Simulation summary

* Mg4ZnGa (P4/mmm): TM theoretical Eg 0.00 eV
* Cu1 La2 Pd1 (Amm2, No. 38): GGA-PBEsol (remark: without LO-TO splitting) highest optical phonon frequency at Γ 133 1/cm
* ordered Ga0.8Al0.2N (I-4, No. 82): HSE theoretical Eg 3.50 eV; vs measured: Ga0.8Al0.2N (alloy, P63mc): optical gap = 3.88 eV (film, 298 K, n-type, on sapphire, transmission cut-off near 320 nm, optical transmission)
* Nb5Al (Cmmm): GGA-PBEsol elastic-constant Debye temperature TD 334.6 K
* In4Al3GaO12 (P-1): HSE theoretical Eg 4.05 eV
* Pd1 Pt1 Zr2 (Cmmm, No. 65), on the lattice of Ti2PtPd: HSE average DOS within approximately ±0.2 eV of the Fermi level 0.626 states/eV per atom, Fermi velocity averaged over the Fermi surface 6.593 10⁵ m/s
* As3 B5 P1 Sb1 (R3m, No. 160): PET-OMat-S+D3(BJ) (machine-learned potential) ΔHf 0.04 eV atom⁻¹
* cubic perovskite CsMgCl3 (Pm-3m): GGA-PBEsol ΔHf -2.02 eV atom⁻¹
* Au1 Cr2 Ir5 (I4/mmm, No. 139): WC (remark: doubtful: it includes the strain energy of another functional's geometry) energy of mixing ΔE_mix (reference states: CrIr3 and CrAu3, both in space group Pm-3m) 158.7 meV per atom
* BaNa2HfSe3S (Cm): DD-RSH-CAM theoretical Eg 3.56 eV
* Al2 As3 Ga5 P4 (R3m, No. 160): GGA-PBEsol (remark: without LO-TO splitting) highest optical phonon frequency at Γ 441 1/cm
* wurtzite magnesium selenide: BLYP mean atomic volume 28.3 Å3/atom
* Ag2 V3 (I4/mmm, No. 139): r²SCAN (remark: without LO-TO splitting) highest optical phonon frequency at Γ 304 1/cm
* Al5 Cu1 (C2/m, No. 12): GGA-PBEsol mean atomic volume 15.3 Å3/atom
* Hg2Ge2Sb3As (C2): r²SCAN min. optical phonon freq. at Γ (imag. as negative) 18.41 1/cm
* Se2 Te4 Zr3 (Cm, No. 8): rVV10 mean atomic volume 29.8 Å3/atom
* H2 I1 La1 (R-3m, No. 166), +4.5% shear strain between [11-20] and [1-100]: HSE06+D3(BJ) (remark: without LO-TO splitting) highest optical phonon frequency at Γ 1133 1/cm
* Ca2 Ni2 Ru1 (Immm, No. 71): AM05 theoretical Eg 0.00 eV
* F6 Fr1 Ru1 (R-3m, No. 166): r²SCAN (remark: without LO-TO splitting) highest optical phonon frequency at Γ 648 1/cm
* Cr3 Sb8 W1 (P422, No. 89), -1.2% biaxial strain in the (110) plane: r²SCAN (remark: without LO-TO splitting) highest optical phonon frequency at Γ 212 1/cm
* Co1 In1 Mn1 Ni1 (F-43m, No. 216): LDA+SOC theoretical Eg 0.00 eV
* N2 W1 Zr1 (P-6, No. 174): SCAN+rVV10 average DOS within approximately ±0.4 eV of the Fermi level 0.166 states/eV per atom
* Ag4 Ni1 Sn1 (C2/m, No. 12), on the lattice of PdAg4Sn: r²SCAN min. optical phonon freq. at Γ (imag. as negative) 39.02 1/cm
* Au1 Ga1 Ti1 (F-43m, No. 216): PET-OMAD-S (machine-learned potential) modulus of rigidity (Hill average) 54.45 GPa, VRH Young's modulus 143.0 GPa, second-order elastic constant C11 173.0 GPa, second-order elastic constant C12 104.4 GPa, second-order elastic constant C44 74.22 GPa, polycrystalline Poisson's ratio ν (Hill average) 0.313